Computed values

| crystal | case | functional | remark | IS energy vs. isolated neutral passivated site + H₂O(g) [eV] | ETS − [E(neutral passivated site) + E(H₂O, gas)] [eV] |
|---|---|---|---|---|---|
| Ge3≡Ge• dangling bond near the GeO₂/Ge(001) interface | 1.5 Å into the Ge from interface 2, total charge 0, reaction: Ge-H + H2O → Ge-OH + H2 | HISS | one path at one site in one model; not checked against measurements | 0.01 | 2.18 |